DFT results

formula; functional; closest Re separation at the diffusion saddle point (lowest-barrier hop) [Å]; vertical distance above the clean surface's outermost atom at the saddle of the minimum-barrier hop [Å]; q_Bader(TS), lowest-barrier hop [e]; magnitude of the adatom's Hirshfeld spin moment at the transition state of the lowest-barrier hop [Bohr magnetons]
single Ru atom adsorbed on Re(0001); r²SCAN+rVV10; 2.38; 1.89; -0.27; 1.24